Calculated properties

Task: estimate the harmonic transition-state theory on RPBE//rev-vdW-DF2 result for decomposition of adsorbed MoO(C2H5)Cl2 to adsorbed MoOCl2 and adsorbed C2H5 on the Mo(110) surface (remark: the saddle is mainly another motion than the bond's breaking; further bonds break past the saddle).
Answer: log10 k_fwd (s⁻¹) at 200 °C 8.0, log10 k_fwd (s⁻¹) at 300 °C 8.7, log10 k_fwd (s⁻¹) at 400 °C 9.2 and lg(k_rev/s⁻¹) at 300 °C, site-normalised, unit coverages 5.8

Q: What does harmonic transition-state theory on rev-vdW-DF2 give for the reaction cyclo[C(CHC)CH(O)CHCCCH]* → cyclo[C(CH)CH(O)CHCCCH]* + C* on Ru(10-11) (remark: this method missed its lab check on barriers)?
A: The log10 k_fwd (s⁻¹) at 200 °C is 1.9, the log10 k_fwd (s⁻¹) at 300 °C is 3.8, the log10 k_fwd (s⁻¹) at 400 °C is 5.2 and the lg(k_rev/s⁻¹) at 300 °C, site-normalised, unit coverages is 0.4.